Computed values

intermetallic Ti2TaNbCo8 (R3m), at p = 5 GPa
functional: DFT (PBEsol)
density of states within about 0.4 eV of the Fermi energy: 1.377 states/eV per atom

Sn3Pb3C4Ge2 (P3m1)
functional: rev-vdW-DF2
density of states within about 0.4 eV of the Fermi energy: 0.235 states/eV per atom

Ti3C2Ge MAX phase, at p = 1.5 GPa
functional: r2SCAN meta-GGA
density of states within about 0.4 eV of the Fermi energy: 0.301 states/eV per atom

hafnium molybdenum cobalt silicide HfMoCo2Si2 (Pmc21)
functional: DFT (PBEsol)
density of states within about 0.4 eV of the Fermi energy: 0.583 states/eV per atom

HfZrTi2Si2Ge2 (Pm), biaxial ε∥ = -3%, (100) plane
functional: r2SCAN meta-GGA
density of states within about 0.4 eV of the Fermi energy: 0.360 states/eV per atom
E_strained − E_unstrained: 26.27 meV/atom
average in-plane stress (tensile positive): -8.477 GPa

indium sodium oxide In3Na5O4 (Pmm2), -1% [010] uniaxial strain
functional: r2SCAN+D3(BJ)
density of states within about 0.4 eV of the Fermi energy: 0.113 states/eV per atom

cobalt nickel ruthenium silicide Co2NiRuSi8 (Pmm2)
functional: DFT (PBE)
density of states within about 0.4 eV of the Fermi energy: 0.370 states/eV per atom

hafnium zirconium nitride HfZr2N3 (Cmcm)
functional: r2SCAN meta-GGA
remark: doubtful
density of states within about 0.4 eV of the Fermi energy: 0.300 states/eV per atom

intermetallic MnZn3 (P4/mmm), under biaxial strain of +1.6% in the (001) plane, other dimensions fixed
functional: DFT (PBE)
density of states within about 0.4 eV of the Fermi energy: 0.432 states/eV per atom
highest spin magnetic moment among all atomic sites: 2.916 Bohr magnetons
E_strained − E_unstrained: 3.414 meV/atom
average in-plane stress (tensile positive): 2.926 GPa
measured: unstrained MnZn3 (α): ordered moment = 2.5 μB (for Mn, neutron diffraction)

titanium ruthenium oxide TiRu3O8 (P2/m)
functional: DFT (PBE)
density of states within about 0.4 eV of the Fermi energy: 0.610 states/eV per atom

Nb2C (Pnma), +1.5% biaxial strain in the (001) plane
functional: DFT (PBEsol)
density of states within about 0.4 eV of the Fermi energy: 0.477 states/eV per atom
E_strained − E_unstrained: 8.600 meV/atom
average in-plane stress (tensile positive): 6.901 GPa

manganese vanadium oxide MnVO4 (P21/c), biaxial ε∥ = +0.8%, (010) plane
functional: DFT-LDA
density of states within about 0.4 eV of the Fermi energy: 0.514 states/eV per atom
spin polarization ratio near the Fermi energy: 1.55 %
highest spin magnetic moment among all atomic sites: 2.766 Bohr magnetons

lanthanum iron oxide La4Fe3O10 (I4/mmm)
functional: r2SCAN meta-GGA
density of states within about 0.4 eV of the Fermi energy: 0.345 states/eV per atom
spin polarization ratio near the Fermi energy: -55.52 %

Li2Fe3TeO8 (P63mc), under biaxial strain of +4.5% in the (0001) plane, other dimensions fixed
functional: DFT (PBE)
density of states within about 0.4 eV of the Fermi energy: 0.441 states/eV per atom
spin polarization ratio near the Fermi energy: -51.18 %
highest spin magnetic moment among all atomic sites: 3.914 Bohr magnetons
E_strained − E_unstrained: 29.02 meV/atom
average in-plane stress (tensile positive): 9.502 GPa

intermetallic Ir11Ni (P-6m2), -1.2% [1-100] uniaxial strain
functional: r2SCAN+SOC
density of states within about 0.4 eV of the Fermi energy: 1.224 states/eV per atom

intermetallic MnHg (Pm-3m), cell parameters taken from MnPd
functional: DFT-LDA
density of states within about 0.4 eV of the Fermi energy: 0.724 states/eV per atom
highest spin magnetic moment among all atomic sites: 2.781 Bohr magnetons

lanthanum lead antimonide La4PbSb2 (I-42d), biaxial ε∥ = +0.8%, (001) plane
functional: DFT (PBE)
remark: doubtful: the average over energy may be far from the value at the Fermi level itself, and can even change the other way
density of states within about 0.4 eV of the Fermi energy: 0.885 states/eV per atom

Zr3TaTe8 (P2/m)
functional: r2SCAN+D3(BJ)
remark: doubtful: the average over energy may be far from the value at the Fermi level itself, and can even change the other way
density of states within about 0.4 eV of the Fermi energy: 0.386 states/eV per atom

ordered Si1.5Ge3.5C (Cm)
functional: optB86b-vdW
density of states within about 0.4 eV of the Fermi energy: 0.136 states/eV per atom

NbSiC2 (P3m1), 12% unlike-species pairs, P3m1 ordering
functional: DFT (PBEsol)
density of states within about 0.4 eV of the Fermi energy: 0.246 states/eV per atom
E − E(P3m1 order, 25% unlike pairs): -44.08 meV/atom

lead tin niobium oxide Pb2SnNb3O9 (P-3m1), biaxial ε∥ = +1.6%, (0001) plane
functional: optB88-vdW
density of states within about 0.4 eV of the Fermi energy: 0.354 states/eV per atom

tantalum titanium silicide Ta2Ti3Si (P63/mmc)
functional: DFT-LDA
density of states within about 0.4 eV of the Fermi energy: 1.220 states/eV per atom

BaVO2S (Pmm2), ISPIN = 1
functional: DFT (PBEsol)
remark: doubtful
density of states within about 0.4 eV of the Fermi energy: 0.607 states/eV per atom

NbMoReWS8 (Pmm2)
functional: PBE+D3(BJ)
density of states within about 0.4 eV of the Fermi energy: 0.357 states/eV per atom

manganese platinum antimonide MnPtSb (P4/nmm)
functional: SCAN
remark: doubtful
density of states within about 0.4 eV of the Fermi energy: 0.520 states/eV per atom

copper telluride CuTe (P63mc)
functional: DFT (PBE)
density of states within about 0.4 eV of the Fermi energy: 0.678 states/eV per atom

tantalum tungsten carbide Ta3WC4 (P2/m)
functional: PW91
density of states within about 0.4 eV of the Fermi energy: 0.326 states/eV per atom

W3MoSe2Te6 (Pm), -4.5% biaxial strain in the (001) plane, other dimensions held
functional: DFT-LDA
density of states within about 0.4 eV of the Fermi energy: 0.304 states/eV per atom

intermetallic CoAgCuAl (I-4m2), biaxial ε∥ = -2%, (001) plane
functional: DFT (PBE)
density of states within about 0.4 eV of the Fermi energy: 0.859 states/eV per atom
highest spin magnetic moment among all atomic sites: 0.954 Bohr magnetons

hafnium tungsten titanium oxide Hf2WTiO8 (C2/m)
functional: SCAN
remark: doubtful
density of states within about 0.4 eV of the Fermi energy: 0.513 states/eV per atom

tantalum aluminum carbide Ta3AlC2 (P63/mmc), +2% [0001] uniaxial strain
functional: DFT-LDA
density of states within about 0.4 eV of the Fermi energy: 0.191 states/eV per atom

gold indium tin antimonide Au3In5Sn3Sb (Amm2)
functional: DFT-LDA
density of states within about 0.4 eV of the Fermi energy: 0.413 states/eV per atom